Calculated properties

Rh single atom on defective free-standing 1H-WS2 monolayer with a seven-atom vacancy (1 W + its 6 S neighbours) was studied in r2SCAN+rVV10 (remark: this method missed its lab check; the empty opening is metastable), where its binding energy at the most stable site, relative to the free atom (positive = bound) equals 7.01 eV, its energy change on moving one Rh atom from the bulk to its most stable site equals -1.22 eV and its ΔE at the most stable site, relative to an adatom on the defect-free sheet equals -4.33 eV.
single Nb adatom on a free-standing pristine 1T-PtSe2 monolayer was studied in rev-vdW-DF2 on r2SCAN+rVV10 geometries (remark: the same calculation in r2SCAN+rVV10 missed its lab check), where its binding energy at the most stable site, relative to the free atom (positive = bound) equals 6.40 eV.
Within rev-vdW-DF2 on r2SCAN+rVV10 geometries, single Al atom on freestanding monolayer 1H-WS2 with an O_S substitutional defect in the upper face (remark: the same calculation in r2SCAN+rVV10 missed its lab check) is found to have a binding energy at the most stable site, relative to the free atom (positive = bound) of 1.65 eV, an energy of the transition state for crossing the sheet, with the free atom as zero of 3.31 eV, a ΔE at the most stable site, relative to an adatom on the defect-free sheet of -0.61 eV and an energy difference between the penetration transition state and an adatom on the pristine sheet, positive if the transition state is higher of 4.35 eV.
Within rev-vdW-DF2 on r2SCAN+rVV10 geometries, one Li atom on free-standing pristine graphene, at 6% biaxial tension (remark: the same calculation in r2SCAN+rVV10 missed its lab check) is found to have a binding energy at the most stable site, relative to the free atom (positive = bound) of 1.83 eV and an energy of the transition state for crossing the sheet, with the free atom as zero of 3.21 eV.
Within rev-vdW-DF2 on r2SCAN+rVV10 geometries, one Mg atom on free-standing monolayer h-BN with a single N vacancy (remark: the same calculation in r2SCAN+rVV10 missed its lab check) is found to have a binding energy at the most stable site, relative to the free atom (positive = bound) of 0.55 eV, an energy of the transition state for crossing the sheet, with the free atom as zero of 2.85 eV, a ΔE at the most stable site, relative to an adatom on the defect-free sheet of -0.40 eV and an energy difference between the penetration transition state and an adatom on the pristine sheet, positive if the transition state is higher of 3.00 eV.
Within PBEsol on rescaled r2SCAN geometries, the Cu-In pair (Cu on Ag's site and In on Ag's site) in Ag in Fm-3m (108-site supercell) (remark: the same calculation in r2SCAN missed its lab check on indium's pairs in Cu and Ag) is found to have a binding energy of the lowest-energy configuration found (positive = attractive) of 0.022 eV.
Within RPBE on r2SCAN+rVV10 geometries, one Ti atom on a free-standing h-BN sheet, one layer thick, with a 21.8° grain boundary built from 5-7 dislocation cores with B-B bonds (remark: the same calculation in r2SCAN+rVV10 missed its lab check) is found to have a binding energy at the most stable site, relative to the free atom (positive = bound) of 0.94 eV, an energy of the transition state for crossing the sheet, with the free atom as zero of 1.02 eV, a ΔE at the most stable site, relative to an adatom on the defect-free sheet of -0.57 eV and an energy difference between the penetration transition state and an adatom on the pristine sheet, positive if the transition state is higher of 1.39 eV.
Within PBEsol on rescaled r2SCAN geometries, the complex formed by two interstitial carbon atoms in Rh in Fm-3m (pair at 2.88 Å in a cell of 108 lattice sites, bridged by 2 host atoms, 6 Rh in the first shell of each C) (remark: not checked against measurements) is found to have a binding energy (positive for attraction) of -0.203 eV.
Within rev-vdW-DF2 on r2SCAN+rVV10 geometries, one Ga atom on free-standing monolayer graphene with a single-hexagon pore of six missing atoms (remark: the same calculation in r2SCAN+rVV10 missed its lab check) is found to have a binding energy at the most stable site, relative to the free atom (positive = bound) of 5.62 eV and a ΔE at the most stable site, relative to an adatom on the defect-free sheet of -4.60 eV.
one Ru atom on free-standing pristine monolayer 1T-TiS2 was studied in HSE06+rVV10 on r2SCAN+rVV10 geometries (remark: the same calculation in r2SCAN+rVV10 missed its lab check), where its binding energy at the most stable site, relative to the free atom (positive = bound) equals 4.58 eV and its energy of the transition state for crossing the sheet, with the free atom as zero equals -2.86 eV.
single K atom on a freestanding 1L graphene sheet with no defects was studied in HSE06+rVV10 on r2SCAN+rVV10 geometries (remark: the same calculation in r2SCAN+rVV10 missed its lab check), where its binding energy at the most stable site, relative to the free atom (positive = bound) equals 1.33 eV and its energy of the transition state for crossing the sheet, with the free atom as zero equals 15.57 eV.
single V adatom on a free-standing pristine 1T-HfSe2 monolayer was studied in HSE06+rVV10 on r2SCAN+rVV10 geometries (remark: the same calculation in r2SCAN+rVV10 missed its lab check; may not be converged), where its binding energy at the most stable site, relative to the free atom (positive = bound) equals 2.70 eV and its energy of the transition state for crossing the sheet, with the free atom as zero equals -0.32 eV.
isolated Ti atom on substrate-free 1H-WSe2 single layer with a through-thickness Se divacancy, one Se atom missing from each face at the same lateral site was studied in r2SCAN+rVV10 (remark: this method missed its lab check), where its binding energy at the most stable site, relative to the free atom (positive = bound) equals 4.36 eV, its energy of the transition state for crossing the sheet, with the free atom as zero equals -2.02 eV, its energy change on moving one Ti atom from the bulk to its most stable site equals 0.51 eV, its saddle-point energy for Ti permeation through the sheet, relative to bulk Ti equals 2.86 eV, its ΔE at the most stable site, relative to an adatom on the defect-free sheet equals -2.82 eV and its energy difference between the penetration transition state and an adatom on the pristine sheet, positive if the transition state is higher equals -0.47 eV.
one Pd adatom on free-standing graphene with an isolated C vacancy at a biaxial tensile strain of 6% was studied in rev-vdW-DF2 on r2SCAN+rVV10 geometries (remark: the same calculation in r2SCAN+rVV10 missed its lab check), where its binding energy at the most stable site, relative to the free atom (positive = bound) equals 6.65 eV, its energy of the transition state for crossing the sheet, with the free atom as zero equals -5.41 eV, its ΔE at the most stable site, relative to an adatom on the defect-free sheet equals -4.96 eV and its energy difference between the penetration transition state and an adatom on the pristine sheet, positive if the transition state is higher equals -3.73 eV.
Within r2SCAN+rVV10, a single Ca adatom on free-standing monolayer h-BN with an H-terminated six-atom ring vacancy (6 rim atoms, one H each) (remark: this method missed its lab check) is found to have a binding energy at the most stable site, relative to the free atom (positive = bound) of 0.26 eV, an energy of the transition state for crossing the sheet, with the free atom as zero of 1.17 eV, an energy change on moving one Ca atom from the bulk to its most stable site of 1.98 eV, a saddle-point energy for Ca permeation through the sheet, relative to bulk Ca of 3.41 eV, a ΔE at the most stable site, relative to an adatom on the defect-free sheet of -0.06 eV and an energy difference between the penetration transition state and an adatom on the pristine sheet, positive if the transition state is higher of 1.36 eV.
single Cd adatom on a free-standing pristine 1T-HfSe2 monolayer was studied in r2SCAN+rVV10 (remark: this method missed its lab check), where its binding energy at the most stable site, relative to the free atom (positive = bound) equals 0.25 eV and its energy change on moving one Cd atom from the bulk to its most stable site equals 1.07 eV.
Within HSE06+rVV10 on r2SCAN+rVV10 geometries, lone Al atom on a substrate-free pristine 1H-MoS2 single layer (remark: the same calculation in r2SCAN+rVV10 missed its lab check) is found to have a binding energy at the most stable site, relative to the free atom (positive = bound) of 1.68 eV and an energy of the transition state for crossing the sheet, with the free atom as zero of 1.38 eV.
Within r2SCAN+rVV10, Ni on free-standing pristine 1L h-BN under +4% biaxial strain (tensile) (remark: this method missed its lab check) is found to have a binding energy at the most stable site, relative to the free atom (positive = bound) of 0.96 eV, an energy of the transition state for crossing the sheet, with the free atom as zero of 2.54 eV, an energy change on moving one Ni atom from the bulk to its most stable site of 3.88 eV and a saddle-point energy for Ni permeation through the sheet, relative to bulk Ni of 7.39 eV.
one Cr atom on free-standing monolayer 1H-MoS2 with a 21.8° tilt boundary of pentagons and heptagons, with Mo-Mo bonds was studied in rev-vdW-DF2 on r2SCAN+rVV10 geometries (remark: the same calculation in r2SCAN+rVV10 missed its lab check), where its binding energy at the most stable site, relative to the free atom (positive = bound) equals 3.44 eV, its energy of the transition state for crossing the sheet, with the free atom as zero equals -2.95 eV, its ΔE at the most stable site, relative to an adatom on the defect-free sheet equals -2.06 eV and its energy difference between the penetration transition state and an adatom on the pristine sheet, positive if the transition state is higher equals -1.57 eV.
single tin atom on free-standing graphene with a divacancy whose 4 rim atoms alternate N, O, N, ... was studied in r2SCAN+rVV10 (remark: this method missed its lab check), where its binding energy at the most stable site, relative to the free atom (positive = bound) equals 2.69 eV, its energy of the transition state for crossing the sheet, with the free atom as zero equals -0.52 eV, its energy change on moving one Sn atom from the bulk to its most stable site equals 0.70 eV, its saddle-point energy for Sn permeation through the sheet, relative to bulk Sn equals 2.87 eV, its ΔE at the most stable site, relative to an adatom on the defect-free sheet equals -2.22 eV and its energy difference between the penetration transition state and an adatom on the pristine sheet, positive if the transition state is higher equals -0.06 eV.
Within rev-vdW-DF2 on r2SCAN+rVV10 geometries, Bi single atom on free-standing 1L h-BN with a four-atom vacancy cluster (one N plus three neighbours) whose 6 rim atoms are substituted by O (remark: the same calculation in r2SCAN+rVV10 missed its lab check) is found to have a binding energy at the most stable site, relative to the free atom (positive = bound) of 0.22 eV, an energy of the transition state for crossing the sheet, with the free atom as zero of 1.81 eV, a ΔE at the most stable site, relative to an adatom on the defect-free sheet of -0.05 eV and an energy difference between the penetration transition state and an adatom on the pristine sheet, positive if the transition state is higher of 1.99 eV.
A pair of hydrogen and oxygen interstitials in Al in Fm-3m (108-atom host supercell, solutes separated by 2.22 Å, 2 host atoms adjacent to both, 4 aluminum atoms around H and 4 around O) was studied in r²SCAN (remark: not checked against measurements), where its binding energy (positive for attraction) equals 0.171 eV.
The Mn_Cu + N_i defect complex in Cu in Fm-3m (cell with 108 lattice sites, defect–defect distance 3.09 Å, 3 bridging host atoms, N 6-fold coordinated to Cu) was studied in r²SCAN (remark: not checked against measurements), where its binding energy (positive for attraction) equals 0.009 eV.
an Sc adatom on suspended graphene with a double vacancy in which 4 of the edge carbons are substituted by N was studied in HSE06+rVV10 on r2SCAN+rVV10 geometries (remark: the same calculation in r2SCAN+rVV10 missed its lab check), where its binding energy at the most stable site, relative to the free atom (positive = bound) equals 8.30 eV, its energy of the transition state for crossing the sheet, with the free atom as zero equals -7.34 eV, its ΔE at the most stable site, relative to an adatom on the defect-free sheet equals -7.10 eV and its energy difference between the penetration transition state and an adatom on the pristine sheet, positive if the transition state is higher equals -6.15 eV.
Within RPBE on r2SCAN+rVV10 geometries, lone Ru atom on a substrate-free pristine 1H-WSe2 single layer (remark: the same calculation in r2SCAN+rVV10 missed its lab check) is found to have a binding energy at the most stable site, relative to the free atom (positive = bound) of 1.60 eV and an energy of the transition state for crossing the sheet, with the free atom as zero of 0.03 eV.
isolated Cr atom on substrate-free 1H-NbS2 single layer with a through-thickness S divacancy, one S atom missing from each face at the same lateral site was studied in RPBE on rev-vdW-DF2 geometries (remark: the same calculation in r2SCAN+rVV10 missed its lab check; a lower state that displaces an atom of the sheet isn't counted), where its binding energy at the most stable site, relative to the free atom (positive = bound) equals 2.75 eV and its ΔE at the most stable site, relative to an adatom on the defect-free sheet equals 0.52 eV.
Within rev-vdW-DF2 on r2SCAN+rVV10 geometries, Fe adatom on free-standing 1H-MoTe2 monolayer with a Mo monovacancy (remark: the same calculation in r2SCAN+rVV10 missed its lab check) is found to have a binding energy at the most stable site, relative to the free atom (positive = bound) of 7.31 eV and a ΔE at the most stable site, relative to an adatom on the defect-free sheet of -5.83 eV.
Within rev-vdW-DF2 on r2SCAN+rVV10 geometries, one W atom on free-standing graphene with a divacancy whose 4 rim atoms each carry one H (remark: the same calculation in r2SCAN+rVV10 missed its lab check; a lower state that displaces an atom of the sheet isn't counted) is found to have a binding energy at the most stable site, relative to the free atom (positive = bound) of 1.00 eV and a ΔE at the most stable site, relative to an adatom on the defect-free sheet of -0.32 eV.
Within r2SCAN+rVV10, Na on free-standing pristine 1L h-BN under +2% biaxial strain (tensile) (remark: this method missed its lab check) is found to have a binding energy at the most stable site, relative to the free atom (positive = bound) of 0.14 eV, an energy of the transition state for crossing the sheet, with the free atom as zero of 8.98 eV, an energy change on moving one Na atom from the bulk to its most stable site of 0.99 eV and a saddle-point energy for Na permeation through the sheet, relative to bulk Na of 10.11 eV.
Within rev-vdW-DF2 on r2SCAN+rVV10 geometries, a single Ru atom on free-standing graphene with a divacancy whose rim is decorated with one H on each of its 4 atoms (remark: the same calculation in r2SCAN+rVV10 missed its lab check; a lower state that displaces an atom of the sheet isn't counted) is found to have a binding energy at the most stable site, relative to the free atom (positive = bound) of 3.91 eV and a ΔE at the most stable site, relative to an adatom on the defect-free sheet of -2.08 eV.
single Li adatom on a free-standing pristine 1T-TiS2 monolayer was studied in HSE06+rVV10 on r2SCAN+rVV10 geometries (remark: the same calculation in r2SCAN+rVV10 missed its lab check), where its binding energy at the most stable site, relative to the free atom (positive = bound) equals 3.28 eV and its energy of the transition state for crossing the sheet, with the free atom as zero equals -0.21 eV.
Within r2SCAN+rVV10, Mn adatom on a free-standing graphene monolayer with one missing C atom (remark: this method missed its lab check) is found to have a binding energy at the most stable site, relative to the free atom (positive = bound) of 5.89 eV, an energy of the transition state for crossing the sheet, with the free atom as zero of -3.08 eV, an energy change on moving one Mn atom from the bulk to its most stable site of -2.43 eV, a saddle-point energy for Mn permeation through the sheet, relative to bulk Mn of 0.38 eV, a ΔE at the most stable site, relative to an adatom on the defect-free sheet of -5.48 eV and an energy difference between the penetration transition state and an adatom on the pristine sheet, positive if the transition state is higher of -2.66 eV.